DFT results

BaAg2Ga3 in P6/mmm by PET-OMat-S (machine-learned potential) → incompressibility 54 GPa
NbNi4Ga in #12, +2% biaxial strain parallel to (010) by PBEsol → lowest zone-center optical phonon frequency (negative if imaginary) 105.9 cm^-1
LaAgIn5 in #123 by HSE06 → elastic modulus C33 90.17 GPa, elastic modulus C44 20.34 GPa, Poisson's ratio (Voigt–Reuss–Hill average) 0.308, longitudinal sound velocity v_l (polycrystalline) 3.359 km/s, v_t (polycrystal) 1.770 km/s, Debye temperature Θ_D from the average sound velocity 199.1 K
ZnPd5Al4 in #123 by PBEsol → ρ(300 K) 9.4 μΩ-cm
Rb2SnH6 in #164, in the unit cell of K2SnH6 by HSE06 (remark: without LO-TO splitting) → highest optical phonon frequency at Γ 1653 cm^-1
CsCl-type RhAl by r²SCAN (remark: doubtful: two programs disagree under PBEsol) → index of refraction at 193 nm 2.926
Hf2NbC2N in #107 by PBEsol → ρ 11.68 g/cc, mean NN distance 2.245 angstrom, cell parameter a 3.188 angstrom, c-axis length 13.65 angstrom, mean distance d_avg of the 6 nearest atoms from the Nb site 2.260 angstrom
Be3ZnS2Se2 in R3m, -4.5% biaxial strain in the (0001) plane by PET-OMAD-S (machine-learned potential) → V/N 15.7 Å³ per atom
NbRh3Al2 in #123 by LAK (remark: doubtful: it includes the strain energy of another functional's geometry) → formation energy per atom -0.91 eV/atom
YAlI4 in C2/m by rev-vdW-DF2 (remark: doubtful: it includes the strain energy of another functional's geometry) → formation energy per atom -1.24 eV/atom
LaYV2O8 in #119 by r²SCAN → v_t (polycrystal) 3.086 km/s, Debye temperature Θ_D from the average sound velocity 425.9 K
GeTiO4 in #51, in the unit cell of HfTiO4 by r²SCAN → mean NN distance 1.892 angstrom, mean distance d_avg of the 5 nearest atoms from the Ge site 1.919 angstrom
Cd5MgS4TeSe in #6 by PBEsol → V/N 26.3 Å³ per atom
WMo3N4 in P3m1 by HSE06 → theoretical energy gap 0.00 eV
K2GeMoN4 in #82 by MACE-MPA-0 (machine-learned potential) → formation energy per atom -0.37 eV/atom
BeZn3S2Se2 in R3m by PBEsol → effective mass of electrons 0.17 mₑ